Relaxed structures from a DFT study of interstitial O near the interface of amorphous HfO2 on amorphous In2O3

They can include metastable forms and reference structures, such as a clean host or a free molecule. Learned potentials proposed many of the starting structures, and made any amorphous part.

A periodic cell (Hf40In52O159, charge -1, net moment 1 μB), relaxed in r2SCAN:
251
Lattice="11 0 0 0 11 0 0 0 26.2338" pbc="T T T"
O 10.911 9.52 0.031
Hf 7.737 8.207 0.213
O 5.872 9.525 0.224
Hf 5.486 5.566 0.28
O 9.536 7.196 0.277
O 10.995 4.612 0.416
In 9.854 0.266 0.6
O 1.097 0.857 0.569
O 3.847 6.57 0.611
O 7.75 0.907 0.725
In 1.778 5.77 0.681
O 2.732 3.733 0.991
O 2.838 9.698 1.128
In 5.751 0.4 1.362
In 0.784 2.938 1.408
In 4.412 8.387 1.541
O 3.797 1.318 1.578
O 6.508 7.341 1.718
O 8.691 9.398 1.667
O 9.931 2.009 1.86
In 10.705 8.392 1.946
In 7.959 2.895 2.018
O 5.571 4.698 2.06
O 1.478 7.319 2.177
In 2.157 0.172 2.456
O 6.111 2.084 2.609
In 4.196 3.139 2.666
O 1.029 4.797 2.878
O 8.245 4.735 3.062
O 0.229 10.217 3.124
O 5.64 10.154 3.13
O 1.391 1.975 3.282
In 7.487 9.132 3.317
In 6.489 5.975 3.454
O 4.284 7.537 3.495
In 10.162 5.357 3.615
O 9.911 7.458 3.715
In 10.307 1.403 3.88
In 2.385 6.493 3.851
O 8.272 1.977 4.038
O 3.499 4.576 4.166
In 6.349 0.956 4.502
O 2.73 10.544 4.473
O 4.316 2.07 4.576
O 7.111 7.596 4.582
O 10.434 3.423 4.697
In 1.581 3.632 4.652
O 7.932 10.424 4.877
In 4.31 9.064 4.98
In 0.873 9.638 5.12
O 6.422 5.024 5.395
O 2.297 8.061 5.386
In 8.315 3.577 5.455
O 1.256 5.6 5.577
O 10.716 0.469 5.681
O 9.255 5.476 5.707
In 8.939 7.502 5.673
In 4.81 3.731 5.787
O 5.151 10.817 6.031
In 3.222 0.906 6.064
O 6.695 2.406 6.145
O 1.822 2.559 6.426
O 10.386 8.851 6.458
In 9.012 10.526 6.614
O 4.707 7.997 6.786
In 2.646 6.704 7.048
In 10.775 4.888 7.055
In 6.043 6.309 7.14
O 4.195 5.198 7.22
O 7.633 7.831 7.294
O 4.235 2.34 7.411
O 9.658 3.015 7.36
In 0.346 1.517 7.52
O 1.894 10.846 7.468
In 5.995 1.26 7.72
O 7.451 10.735 8.007
O 1.611 4.974 8.136
In 5.892 9.187 8.202
O 10.16 6.438 8.348
O 10.161 10.986 8.383
In 2.968 3.523 8.534
O 7.341 4.987 8.525
O 1.732 7.629 8.646
In 0.299 9.099 8.585
O 4.66 10.87 8.842
In 8.303 6.965 9.143
O 5.948 7.287 9.169
O 1.533 2.056 9.341
In 8.7 3.325 9.271
In 2.638 0.2 9.494
O 6.617 2.237 9.504
O 9.535 8.745 9.746
O 10.492 4.2 9.848
In 0.755 5.949 9.771
In 8.648 10.684 9.971
In 6.043 4.388 10.103
O 4.054 4.042 10.199
O 6.604 9.737 10.387
O 1.34 9.871 10.384
O 9.332 1.661 10.599
In 5.615 0.608 10.676
In 0.373 2.811 11.091
O 3.658 0.884 11.236
O 7.854 4.106 11.182
O 7.931 7.102 11.23
In 5.709 7.788 11.207
O 3.571 7.32 11.295
O 1.656 4.7 11.492
O 0.431 7.087 11.475
O 5.753 5.704 11.771
In 1.98 8.534 11.847
In 9.634 8.165 11.865
In 3.655 5.305 11.976
O 8.851 10.157 12.097
In 8.227 2.416 12.335
O 6.677 0.981 12.365
O 1.121 1.676 12.745
O 10.21 3.643 12.817
In 7.723 5.582 12.77
In 3.205 2.045 12.879
In 0.237 5.463 12.995
O 5.768 8.661 13.131
O 4.394 3.651 13.184
O 0.143 8.99 13.292
In 7.089 10.201 13.382
O 9.471 6.688 13.471
O 3.074 9.036 13.546
In 10.164 10.78 13.623
O 7.157 3.455 13.917
O 9.242 1.595 13.997
O 3.994 6.063 14.192
O 1.49 4.09 14.279
Hf 0.193 2.619 14.531
O 6.673 6.053 14.549
O 3.687 0.962 14.57
O 0.822 6.528 14.735
Hf 4.481 8.085 14.747
O 8.782 9.382 14.733
Hf 5.384 4.349 14.847
In 2.227 10.435 14.79
O 0.475 0.522 15.094
O 6.883 0.413 15.157
Hf 10.473 7.981 15.177
Hf 2.425 5.52 15.544
Hf 7.965 2.428 15.604
O 9.808 3.586 15.693
O 6.175 8.416 15.779
O 1.156 8.895 15.759
O 3.573 3.857 15.927
O 7.539 4.562 16.103
O 3.844 9.777 16.079
Hf 4.929 0.662 16.194
O 5.885 2.653 16.218
O 3.273 7.253 16.304
O 9.31 6.641 16.359
O 0.995 2.38 16.541
Hf 7.125 6.816 16.482
O 9.114 0.944 16.558
Hf 8.078 10.193 16.553
O 5.455 5.593 16.809
O 10.074 9.571 16.984
Hf 9.366 4.768 17.247
Hf 0.078 0.768 17.386
O 1.73 5.081 17.384
Hf 2.269 8.582 17.41
O 6.214 10.722 17.478
O 3.683 1.207 17.641
Hf 2.581 3.139 17.649
O 8.078 3.16 17.709
O 7.83 8.424 17.749
Hf 6.238 4.129 17.932
O 1.556 10.469 17.883
O 0.652 7.541 18.149
O 7.615 5.72 18.323
O 4.423 3.492 18.541
O 10.593 4.473 18.792
Hf 9.908 8.653 18.811
O 8.434 10.449 18.82
O 10.103 1.553 19.04
O 1.503 1.711 18.956
Hf 6.551 9.697 19.14
O 3.177 9.071 19.23
Hf 2.93 0.193 19.378
Hf 1.195 5.849 19.368
O 5.831 7.868 19.422
O 2.136 3.925 19.643
O 3.138 6.298 19.587
O 9.061 7.231 19.934
O 4.967 10.765 19.912
Hf 0.239 2.961 20.115
O 6.134 4.503 20.096
Hf 7.143 6.428 20.248
O 10.489 9.909 20.251
Hf 8.941 0.63 20.427
Hf 4.107 3.703 20.507
Hf 4.023 7.683 20.541
O 7.212 1.807 20.619
O 0.53 7.439 20.679
O 3.673 1.737 20.79
O 7.181 10.247 21.071
O 0.296 4.943 21.194
O 1.932 10.77 21.215
O 9.59 2.513 21.327
O 8.441 5.162 21.317
Hf 5.627 0.802 21.542
O 5.474 6.682 21.578
Hf 0.857 9.117 21.746
Hf 7.454 3.511 21.818
Hf 9.908 6.56 21.847
O 1.096 2.496 21.994
O 3.217 4.751 21.982
O 7.815 7.623 22.018
O 2.793 8.067 22.086
O 5.382 2.877 22.157
O 9.338 0.143 22.368
O 10.029 8.55 22.655
O 4.265 10.938 22.729
Hf 2.481 1.084 22.818
Hf 8.058 9.581 22.884
Hf 1.331 4.471 23.02
O 6.486 4.793 23.223
Hf 10.251 1.81 23.265
O 0.628 6.469 23.255
Hf 6.545 6.807 23.42
O 6.798 0.333 23.512
O 8.227 2.784 23.491
Hf 4.456 4.417 23.608
O 6.189 8.839 23.665
O 0.825 0.611 23.807
O 3.01 2.84 23.816
O 1.172 9.043 23.845
O 9.17 6.318 23.909
O 10.765 3.675 24.007
Hf 2.65 7.32 24.049
O 4.624 6.433 24.096
O 2.524 5.248 24.492
Hf 5.053 10.321 24.538
Hf 10.492 7.893 24.703
O 8.616 9.062 24.811
O 3.153 0.448 24.868
O 3.55 8.937 24.909
O 9.383 1.134 24.998
Hf 7.458 1.791 25.085
In 9.42 4.774 25.321
O 4.975 3.917 25.52
O 6.912 6.59 25.485
O 5.501 1.173 25.56
O 1.301 7.39 25.641
Hf 1.825 10.094 25.579
In 3.547 2.268 25.871
O 7.889 3.595 26.166

A periodic cell (Hf40In52O159, charge -1, net moment 1 μB), relaxed in r2SCAN:
251
Lattice="11 0 0 0 11 0 0 0 26.2338" pbc="T T T"
O 10.893 9.493 0.019
Hf 7.728 8.144 0.204
Hf 5.573 5.486 0.313
O 9.531 7.154 0.267
O 5.846 9.473 0.256
O 10.989 4.577 0.419
O 3.89 6.458 0.54
In 9.844 0.236 0.609
O 1.079 0.832 0.569
In 1.808 5.702 0.572
O 7.741 0.873 0.733
O 2.727 3.681 0.993
O 2.801 9.668 1.117
In 5.74 0.348 1.382
In 0.774 2.91 1.418
In 4.339 8.297 1.42
O 3.79 1.272 1.592
O 6.512 7.203 1.653
O 8.676 9.345 1.663
O 9.919 1.978 1.876
In 10.725 8.33 1.902
In 7.943 2.857 2.031
O 5.581 4.614 2.095
O 1.503 7.242 2.09
In 2.135 0.143 2.449
O 6.108 2.024 2.628
In 4.193 3.071 2.694
O 1.03 4.749 2.9
O 8.257 4.702 3.054
O 0.213 10.179 3.091
O 5.643 10.155 3.209
O 1.386 1.944 3.289
In 7.5 9.151 3.327
In 6.5 5.932 3.448
O 4.262 7.49 3.394
In 10.165 5.326 3.613
O 9.996 7.44 3.722
In 2.367 6.43 3.792
In 10.3 1.387 3.897
O 8.263 1.956 4.064
O 3.504 4.506 4.18
In 6.356 0.928 4.545
O 7.149 7.565 4.518
O 2.706 10.541 4.489
O 4.356 1.991 4.634
O 10.427 3.393 4.718
In 1.571 3.595 4.671
In 4.257 9.028 4.851
O 7.922 10.402 4.929
In 0.829 9.59 5.07
O 2.259 8.026 5.29
O 6.427 4.998 5.404
In 8.325 3.562 5.477
O 1.266 5.573 5.574
In 8.961 7.502 5.647
O 10.726 0.453 5.693
O 9.259 5.473 5.687
In 4.812 3.704 5.806
In 3.223 0.857 6.121
O 5.132 10.677 6.131
O 6.708 2.377 6.18
O 1.842 2.533 6.436
O 10.385 8.857 6.469
O 4.644 7.897 6.636
In 9.016 10.521 6.659
In 2.638 6.7 6.999
In 10.767 4.932 7.064
In 6.044 6.318 7.139
O 4.202 5.178 7.243
O 7.611 7.871 7.203
O 4.236 2.322 7.443
O 9.648 3.073 7.393
In 0.349 1.552 7.539
O 1.907 10.851 7.558
In 6.03 1.333 7.821
In 5.765 9.303 7.868
O 1.604 4.997 8.139
O 7.434 10.744 8.058
O 10.155 0.052 8.397
O 10.102 6.449 8.36
In 2.987 3.567 8.548
O 7.293 5.131 8.57
O 1.708 7.652 8.579
In 0.362 9.202 8.602
O 4.729 10.919 8.944
In 8.272 7.138 9.121
O 5.952 7.619 9.11
O 1.551 2.098 9.349
In 8.719 3.46 9.313
O 6.651 2.365 9.539
In 2.688 0.26 9.565
O 9.558 8.832 9.733
In 0.747 6.016 9.757
O 10.521 4.262 9.9
In 8.655 10.777 10.011
O 4.058 4.086 10.218
In 6.043 4.457 10.152
O 1.385 9.908 10.414
O 9.348 1.769 10.592
In 5.629 0.821 10.783
O 6.688 10.014 10.8
In 0.425 2.845 11.097
O 7.859 4.252 11.238
O 7.886 7.278 11.213
O 3.548 7.39 11.228
In 5.657 7.985 11.156
O 3.66 1.026 11.289
O 1.664 4.753 11.512
O 0.409 7.125 11.472
O 5.718 5.867 11.698
In 9.64 8.243 11.872
In 1.973 8.554 11.896
In 3.652 5.381 11.984
O 8.979 10.281 12.102
In 8.354 2.572 12.367
O 6.707 1.277 12.468
O 1.126 1.693 12.761
O 10.246 3.652 12.836
In 7.591 5.808 12.787
In 3.187 2.161 12.969
In 0.204 5.497 12.983
O 5.785 8.752 13.135
O 4.488 3.7 13.175
In 7.096 10.336 13.202
O 0.175 8.999 13.314
O 9.421 6.725 13.452
O 3.127 8.956 13.581
In 10.189 10.796 13.697
O 9.246 1.626 14.038
O 7.216 3.665 13.981
O 3.87 6.057 14.134
O 1.513 4.072 14.268
O 6.362 6.313 14.495
O 3.688 0.959 14.569
Hf 0.206 2.621 14.553
Hf 4.629 8.003 14.709
O 8.789 9.372 14.673
O 0.756 6.495 14.758
In 2.274 10.389 14.773
Hf 5.371 4.432 14.902
O 6.886 0.394 15.136
O 0.528 0.523 15.121
Hf 10.448 7.999 15.208
Hf 2.388 5.54 15.539
Hf 7.974 2.357 15.686
O 9.8 3.54 15.73
O 6.268 8.502 15.832
O 1.18 8.874 15.753
O 3.577 3.885 15.928
O 7.5 4.571 15.927
O 3.869 9.763 16.103
Hf 4.935 0.622 16.187
O 5.891 2.632 16.223
O 9.279 6.603 16.342
O 3.334 7.222 16.304
Hf 7.139 6.796 16.447
Hf 8.033 10.093 16.5
O 9.118 0.861 16.564
O 1.002 2.393 16.556
O 5.49 5.552 16.845
O 10.029 9.426 16.916
Hf 9.323 4.712 17.266
Hf 0.101 0.776 17.387
O 1.738 5.072 17.395
Hf 2.312 8.566 17.377
O 6.243 10.743 17.495
O 3.676 1.184 17.63
Hf 2.595 3.141 17.649
O 8.079 3.1 17.74
O 7.817 8.37 17.783
Hf 6.261 4.039 17.94
O 1.52 10.438 17.9
O 0.678 7.525 18.133
O 7.626 5.65 18.279
O 4.433 3.447 18.552
O 10.595 4.453 18.781
Hf 9.91 8.618 18.797
O 8.466 10.395 18.816
O 1.512 1.703 18.95
O 10.118 1.524 19.049
Hf 6.567 9.68 19.134
O 3.183 9.058 19.215
Hf 1.196 5.836 19.347
Hf 2.93 0.179 19.364
O 5.832 7.853 19.413
O 2.14 3.909 19.646
O 3.142 6.273 19.584
O 9.073 7.183 19.914
O 4.967 10.745 19.909
Hf 0.238 2.945 20.112
O 6.15 4.465 20.086
Hf 7.146 6.398 20.21
O 10.489 9.88 20.25
Hf 8.947 0.598 20.42
Hf 4.108 3.688 20.51
Hf 4.025 7.669 20.517
O 7.214 1.779 20.627
O 0.526 7.416 20.662
O 3.673 1.718 20.791
O 7.181 10.228 21.068
O 0.286 4.916 21.191
O 1.929 10.757 21.209
O 9.587 2.492 21.331
O 8.431 5.142 21.31
Hf 5.621 0.783 21.53
O 5.478 6.635 21.529
Hf 0.851 9.099 21.722
Hf 7.453 3.488 21.817
Hf 9.911 6.53 21.83
O 1.091 2.472 21.994
O 3.205 4.724 21.991
O 7.807 7.6 21.999
O 2.798 8.065 22.062
O 5.378 2.858 22.154
O 9.337 0.118 22.37
O 10.024 8.521 22.644
O 4.266 10.921 22.733
Hf 2.476 1.062 22.812
Hf 8.056 9.552 22.878
Hf 1.327 4.445 23.013
O 6.477 4.77 23.221
O 0.656 6.455 23.224
Hf 10.244 1.788 23.266
Hf 6.504 6.79 23.374
O 6.799 0.311 23.529
O 8.222 2.768 23.504
Hf 4.453 4.39 23.612
O 6.176 8.822 23.655
O 0.823 0.596 23.82
O 3.007 2.813 23.818
O 1.167 9.033 23.822
O 9.215 6.28 23.9
O 10.765 3.651 24.009
O 4.581 6.423 23.999
Hf 2.64 7.302 24.01
O 2.504 5.222 24.515
Hf 5.044 10.3 24.532
Hf 10.487 7.864 24.68
O 8.604 9.019 24.803
O 3.15 0.421 24.869
O 3.541 8.905 24.917
O 9.376 1.119 25.01
Hf 7.448 1.761 25.087
In 9.412 4.74 25.319
O 6.905 6.554 25.427
O 4.984 3.878 25.515
O 5.496 1.129 25.581
O 1.295 7.377 25.614
Hf 1.801 10.077 25.555
In 3.549 2.236 25.874
O 7.852 3.592 26.183

A periodic cell (Hf40In52O159, net moment 2 μB), relaxed in r2SCAN:
251
Lattice="11 0 0 0 11 0 0 0 26.2338" pbc="T T T"
O 10.885 9.495 0.016
Hf 7.722 8.137 0.216
Hf 5.573 5.482 0.319
O 9.526 7.158 0.279
O 5.83 9.467 0.266
O 10.974 4.577 0.427
O 3.884 6.447 0.536
In 9.831 0.233 0.62
O 1.07 0.837 0.564
In 1.799 5.696 0.583
O 7.731 0.872 0.737
O 2.72 3.68 0.991
O 2.786 9.681 1.109
In 5.732 0.344 1.388
In 0.767 2.905 1.403
In 4.306 8.293 1.4
O 3.787 1.276 1.593
O 6.511 7.183 1.643
O 8.669 9.353 1.665
O 9.911 1.982 1.878
In 10.731 8.336 1.895
In 7.935 2.859 2.032
O 5.583 4.609 2.098
O 1.518 7.26 2.083
In 2.13 0.153 2.445
O 6.106 2.022 2.633
In 4.194 3.072 2.694
O 1.033 4.768 2.891
O 8.246 4.695 3.08
O 0.209 10.19 3.081
O 5.64 10.171 3.231
O 1.383 1.957 3.282
In 7.5 9.176 3.333
In 6.485 5.945 3.446
O 4.269 7.498 3.383
In 10.162 5.338 3.593
O 10.011 7.452 3.718
In 2.373 6.443 3.784
In 10.303 1.407 3.9
O 8.265 1.962 4.07
O 3.511 4.515 4.176
O 7.153 7.577 4.506
O 2.706 10.557 4.488
In 6.357 0.943 4.553
O 4.362 2.001 4.641
O 10.433 3.416 4.726
In 1.578 3.608 4.655
In 4.258 9.044 4.836
O 7.911 10.41 4.95
In 0.825 9.597 5.051
O 2.263 8.044 5.281
In 8.313 3.593 5.449
O 6.42 5.013 5.404
O 1.286 5.589 5.566
In 8.964 7.524 5.631
O 10.734 0.468 5.69
O 9.254 5.497 5.672
In 4.809 3.715 5.81
In 3.223 0.871 6.118
O 6.717 2.396 6.192
O 5.129 10.691 6.15
O 1.854 2.553 6.427
O 10.387 8.877 6.466
O 4.644 7.906 6.625
In 9.02 10.545 6.663
In 10.778 4.954 7.019
In 2.645 6.718 6.988
In 6.048 6.334 7.127
O 7.603 7.889 7.186
O 4.207 5.192 7.251
O 9.671 3.106 7.403
In 0.353 1.585 7.526
O 4.239 2.333 7.455
O 1.911 10.874 7.568
In 6.038 1.352 7.832
In 5.753 9.326 7.848
O 1.596 5.008 8.133
O 7.439 10.755 8.09
O 10.101 6.447 8.339
O 10.161 0.089 8.387
In 2.997 3.598 8.545
O 7.301 5.158 8.578
O 1.716 7.675 8.568
In 0.394 9.249 8.57
O 4.744 10.943 8.974
In 8.287 7.179 9.087
O 5.963 7.672 9.12
O 1.551 2.135 9.347
In 8.745 3.506 9.303
In 2.697 0.304 9.562
O 6.658 2.381 9.561
In 0.744 6.044 9.73
O 9.583 8.865 9.704
O 10.508 4.32 9.978
In 8.672 10.803 9.999
In 6.051 4.47 10.142
O 4.069 4.118 10.217
O 1.391 9.947 10.398
O 9.367 1.795 10.573
In 5.613 0.871 10.801
O 6.667 10.061 10.899
In 0.442 2.865 11.096
O 7.92 7.341 11.175
In 5.647 8 11.164
O 3.647 1.073 11.3
O 7.866 4.248 11.252
O 3.556 7.4 11.26
O 1.696 4.752 11.528
O 0.451 7.145 11.451
O 5.752 5.884 11.7
In 9.696 8.282 11.831
In 1.982 8.597 11.864
In 3.681 5.397 11.989
O 8.991 10.304 12.086
In 8.408 2.559 12.35
O 6.723 1.288 12.5
In 7.694 5.851 12.661
O 1.091 1.68 12.765
O 10.247 3.678 12.867
In 3.138 2.182 12.987
In 0.25 5.511 12.965
O 4.453 3.712 13.171
O 5.809 8.647 13.18
In 7.097 10.281 13.193
O 0.195 9.018 13.302
O 9.487 6.759 13.409
O 3.118 9.07 13.536
In 10.195 10.796 13.694
O 9.264 1.615 14.038
O 7.086 3.33 13.979
O 4.012 6.083 14.206
O 1.55 4.058 14.264
O 6.707 5.969 14.516
O 3.676 0.991 14.591
Hf 0.21 2.631 14.561
O 8.784 9.355 14.655
O 0.806 6.492 14.75
Hf 4.495 8.11 14.756
In 2.24 10.437 14.787
Hf 5.358 4.323 14.907
O 6.887 0.347 15.132
O 0.501 0.537 15.146
Hf 10.456 7.981 15.186
Hf 2.425 5.523 15.553
Hf 7.975 2.277 15.681
O 9.798 3.503 15.741
O 1.176 8.886 15.74
O 6.216 8.361 15.779
O 3.581 3.846 15.931
O 7.51 4.488 15.984
O 3.861 9.76 16.071
Hf 4.928 0.63 16.202
O 5.877 2.584 16.268
O 9.283 6.561 16.317
O 3.286 7.238 16.321
Hf 7.142 6.758 16.489
Hf 8.044 10.059 16.496
O 9.118 0.812 16.577
O 1.007 2.4 16.564
O 5.475 5.533 16.812
O 10.011 9.351 16.901
Hf 9.346 4.707 17.258
Hf 0.104 0.794 17.403
O 1.748 5.061 17.387
Hf 2.247 8.555 17.406
O 6.227 10.678 17.467
O 3.664 1.164 17.643
Hf 2.586 3.128 17.673
O 8.068 3.097 17.705
O 7.793 8.345 17.761
Hf 6.241 4.049 17.948
O 1.496 10.435 17.905
O 0.652 7.499 18.13
O 7.624 5.638 18.297
O 4.425 3.442 18.557
O 10.597 4.443 18.777
Hf 9.899 8.609 18.813
O 8.463 10.367 18.81
O 10.091 1.538 19.042
O 1.497 1.694 18.958
Hf 6.557 9.66 19.136
O 3.167 9.058 19.212
Hf 2.925 0.166 19.385
Hf 1.19 5.823 19.363
O 5.823 7.838 19.407
O 3.127 6.282 19.574
O 2.136 3.901 19.651
O 9.046 7.192 19.921
O 4.966 10.729 19.911
Hf 0.227 2.938 20.128
O 6.137 4.459 20.089
Hf 7.131 6.389 20.235
O 10.486 9.884 20.25
Hf 8.941 0.582 20.424
Hf 4.109 3.67 20.524
Hf 4.014 7.667 20.519
O 7.211 1.771 20.621
O 0.505 7.412 20.651
O 3.667 1.703 20.793
O 7.186 10.217 21.064
O 0.281 4.906 21.188
O 1.919 10.748 21.215
O 9.582 2.475 21.339
O 8.433 5.125 21.304
Hf 5.627 0.767 21.542
O 5.461 6.64 21.531
Hf 0.843 9.09 21.73
Hf 7.451 3.476 21.824
Hf 9.901 6.521 21.84
O 1.088 2.462 21.996
O 3.204 4.716 21.986
O 7.797 7.581 22.012
O 2.78 8.059 22.059
O 5.376 2.842 22.157
O 9.331 0.108 22.373
O 10.013 8.512 22.644
O 4.257 10.91 22.732
Hf 2.474 1.057 22.818
Hf 8.05 9.544 22.885
Hf 1.325 4.436 23.018
O 6.465 4.772 23.206
O 0.656 6.449 23.212
Hf 10.238 1.775 23.277
Hf 6.484 6.792 23.388
O 6.788 0.311 23.518
O 8.219 2.77 23.513
Hf 4.445 4.388 23.617
O 6.164 8.824 23.652
O 0.82 0.586 23.827
O 3 2.812 23.816
O 1.154 9.025 23.826
O 9.222 6.269 23.906
O 10.766 3.639 24.013
O 4.567 6.422 24
Hf 2.624 7.297 24.015
O 2.499 5.215 24.513
Hf 5.032 10.296 24.537
Hf 10.476 7.859 24.688
O 8.591 9.008 24.805
O 3.147 0.425 24.866
O 3.526 8.904 24.92
O 9.365 1.109 25.014
Hf 7.439 1.758 25.093
In 9.406 4.725 25.317
O 6.903 6.549 25.424
O 4.987 3.872 25.514
Hf 1.785 10.09 25.547
O 5.491 1.121 25.581
O 1.278 7.358 25.614
In 3.549 2.237 25.875
O 7.844 3.589 26.186

A periodic cell (Hf40In52O159, charge -2), relaxed in r2SCAN:
251
Lattice="11 0 0 0 11 0 0 0 26.2338" pbc="T T T"
O 10.927 9.526 0.038
Hf 5.431 5.571 0.22
Hf 7.751 8.227 0.22
O 5.876 9.543 0.224
O 9.543 7.22 0.292
O 10.982 4.613 0.416
In 9.851 0.266 0.593
O 1.108 0.87 0.563
O 3.822 6.598 0.631
O 7.751 0.916 0.719
In 1.752 5.784 0.729
O 2.73 3.748 0.986
O 2.843 9.711 1.131
In 5.754 0.422 1.355
In 0.785 2.939 1.398
In 4.425 8.41 1.547
O 3.8 1.336 1.575
O 8.706 9.436 1.67
O 9.936 2.007 1.85
O 6.54 7.445 1.782
In 7.968 2.906 2.001
O 5.563 4.745 2.024
In 10.698 8.424 1.965
O 1.462 7.348 2.207
In 2.163 0.185 2.457
O 6.113 2.118 2.595
In 4.202 3.169 2.651
O 1.032 4.817 2.865
O 8.25 4.748 3.038
O 0.237 10.24 3.15
O 5.643 10.188 3.131
O 1.393 1.99 3.278
In 7.471 9.12 3.307
In 6.506 5.989 3.435
O 4.275 7.567 3.5
In 10.163 5.369 3.611
O 9.874 7.464 3.702
In 10.308 1.399 3.87
In 2.389 6.52 3.868
O 8.275 1.987 4.025
O 3.497 4.598 4.158
In 6.359 0.969 4.487
O 2.743 10.563 4.471
O 4.317 2.094 4.561
In 1.579 3.648 4.648
O 7.096 7.601 4.607
O 10.433 3.43 4.67
O 7.944 10.424 4.859
In 4.32 9.086 4.984
In 0.897 9.675 5.162
O 6.436 5.032 5.375
O 2.304 8.081 5.406
In 8.329 3.58 5.457
O 1.25 5.613 5.576
O 10.708 0.489 5.687
O 9.267 5.484 5.711
In 8.939 7.512 5.67
In 4.818 3.753 5.773
O 5.161 10.845 6.02
In 3.231 0.933 6.057
O 6.699 2.418 6.129
O 1.815 2.577 6.428
O 10.392 8.855 6.458
In 9.013 10.526 6.609
O 4.723 8.027 6.785
In 10.774 4.903 7.081
In 6.057 6.334 7.118
In 2.654 6.716 7.057
O 4.209 5.226 7.2
O 9.653 3.024 7.348
O 7.652 7.849 7.302
O 4.243 2.366 7.39
O 1.904 10.856 7.439
In 0.344 1.518 7.526
In 5.997 1.276 7.706
O 7.458 10.76 7.991
O 1.625 4.989 8.135
In 5.908 9.211 8.201
O 10.164 6.457 8.372
O 10.169 10.974 8.387
In 2.956 3.512 8.526
O 7.338 5.004 8.506
In 0.271 9.07 8.612
O 1.731 7.632 8.651
O 4.657 10.892 8.826
In 8.293 6.969 9.162
O 5.947 7.306 9.152
O 1.539 2.038 9.335
In 8.698 3.334 9.275
In 2.635 0.174 9.494
O 6.615 2.252 9.485
O 10.518 4.179 9.803
In 0.768 5.945 9.791
O 9.515 8.747 9.769
In 8.65 10.699 9.982
In 6.038 4.391 10.086
O 4.048 4.02 10.184
O 1.346 9.845 10.395
O 6.608 9.768 10.356
O 9.33 1.674 10.594
In 5.615 0.633 10.672
In 0.382 2.807 11.091
O 3.656 0.864 11.237
O 7.854 4.139 11.163
O 7.894 7.119 11.244
In 5.684 7.8 11.18
O 3.548 7.301 11.266
O 1.635 4.699 11.489
O 0.395 7.075 11.493
O 5.72 5.71 11.725
In 9.601 8.162 11.901
In 1.971 8.505 11.884
In 3.639 5.272 11.976
O 8.855 10.171 12.101
O 6.693 1.025 12.348
In 8.243 2.468 12.349
O 1.133 1.678 12.742
O 10.209 3.621 12.8
In 7.62 5.613 12.822
In 3.223 2.029 12.895
In 0.19 5.457 13.013
O 5.762 8.737 13.064
O 4.43 3.621 13.178
O 0.143 8.98 13.303
In 7.09 10.252 13.382
O 9.405 6.669 13.491
O 3.109 8.914 13.587
In 10.167 10.776 13.642
O 7.186 3.558 13.902
O 9.233 1.594 14.006
O 3.87 5.993 14.116
O 1.456 4.086 14.277
O 3.709 0.899 14.547
Hf 0.186 2.599 14.537
O 6.362 6.279 14.462
Hf 4.624 7.912 14.659
O 8.776 9.382 14.715
O 0.766 6.512 14.757
In 2.265 10.358 14.778
Hf 5.391 4.389 14.877
O 0.517 0.5 15.085
O 6.873 0.418 15.164
Hf 10.446 7.984 15.228
Hf 2.389 5.52 15.537
Hf 7.962 2.458 15.65
O 9.793 3.573 15.7
O 6.21 8.475 15.782
O 1.159 8.87 15.776
O 3.558 3.855 15.912
O 7.498 4.641 16.081
Hf 4.919 0.618 16.202
O 5.89 2.662 16.206
O 3.31 7.241 16.247
O 3.815 9.799 16.18
O 9.293 6.639 16.385
Hf 7.112 6.785 16.448
O 9.127 0.912 16.547
O 0.997 2.378 16.539
Hf 8.057 10.165 16.545
O 5.432 5.594 16.823
O 10.046 9.494 16.954
Hf 9.285 4.72 17.267
Hf 0.093 0.763 17.374
O 1.755 5.085 17.401
Hf 2.337 8.582 17.38
O 6.23 10.738 17.5
O 3.685 1.212 17.646
Hf 2.605 3.14 17.642
O 8.088 3.087 17.785
O 7.794 8.402 17.769
Hf 6.295 4.095 17.907
O 1.533 10.441 17.911
O 0.682 7.54 18.159
O 7.6 5.716 18.344
O 4.444 3.492 18.533
O 10.598 4.461 18.788
Hf 9.921 8.622 18.804
O 8.453 10.421 18.816
O 1.52 1.708 18.947
O 10.138 1.51 19.049
Hf 6.564 9.676 19.139
O 3.18 9.047 19.247
Hf 2.929 0.181 19.367
Hf 1.198 5.842 19.35
O 5.826 7.857 19.468
O 2.145 3.913 19.644
O 3.151 6.27 19.614
O 9.075 7.207 19.939
O 4.967 10.754 19.904
Hf 0.244 2.954 20.095
O 6.149 4.486 20.123
Hf 7.141 6.411 20.254
O 10.489 9.876 20.259
Hf 8.948 0.614 20.413
Hf 4.116 3.701 20.487
O 7.217 1.783 20.63
Hf 4.024 7.663 20.563
O 0.543 7.424 20.696
O 3.68 1.728 20.789
O 7.182 10.229 21.07
O 0.3 4.936 21.198
O 1.937 10.758 21.215
O 9.593 2.506 21.314
O 8.444 5.156 21.338
Hf 5.622 0.79 21.525
O 5.476 6.66 21.624
Hf 0.857 9.106 21.747
Hf 7.455 3.497 21.804
Hf 9.914 6.55 21.846
O 1.096 2.483 21.99
O 3.223 4.739 21.979
O 7.822 7.619 22.019
O 2.799 8.043 22.116
O 5.385 2.865 22.161
O 9.344 0.132 22.36
O 10.035 8.54 22.666
O 4.272 10.922 22.726
Hf 2.488 1.074 22.806
Hf 8.062 9.572 22.88
Hf 1.335 4.462 23.009
Hf 10.257 1.798 23.247
O 6.504 4.769 23.249
O 0.602 6.449 23.283
Hf 6.587 6.782 23.438
O 6.807 0.313 23.516
O 8.239 2.768 23.481
Hf 4.464 4.401 23.588
O 6.205 8.815 23.687
O 0.832 0.595 23.8
O 3.01 2.83 23.811
O 9.131 6.319 23.92
O 1.178 9.025 23.859
O 10.774 3.659 24.005
Hf 2.66 7.307 24.073
O 4.663 6.4 24.173
O 2.537 5.241 24.472
Hf 5.065 10.313 24.534
Hf 10.495 7.886 24.712
O 8.631 9.072 24.816
O 3.161 0.441 24.861
O 3.56 8.929 24.921
O 9.39 1.123 24.989
Hf 7.463 1.779 25.068
In 9.421 4.751 25.297
O 5.503 1.172 25.548
O 4.962 3.893 25.51
O 6.915 6.596 25.533
Hf 1.832 10.095 25.574
O 1.302 7.375 25.654
In 3.536 2.263 25.863
O 7.897 3.581 26.149
